Computed values

| formula | system | method | remark | result |
|---|---|---|---|---|
| SiH2SiH2 adsorbed on Ni-terminated δ-Ni2Si(100) (axes b < a < c) precovered with 13.4 Si per nm² | 1.05 nm² cell | rev-vdW-DF2 | the surface itself rearranges | d_min(Si_ads-Si_surf) 2.35 Å; Si–H bond length in the adsorbate 1.50 Å; Si–Si bond distance in the adsorbate 2.36 Å |
| SiH3SiH2SiH2/NiSi(111) adsorption system (Ni/Si-terminated, 8.6 CO/nm² preadsorbed) | simulation cell of 1.16 nm² in the surface plane | rev-vdW-DF2 | the surface itself rearranges; the layer rearranges into a higher form than its reference, and a lower one may exist | d_min(Si_ads-Si_surf) 2.40 Å; d_max(Si-H) within the adsorbate 1.50 Å; Si–Si bond distance in the adsorbate 2.35 Å |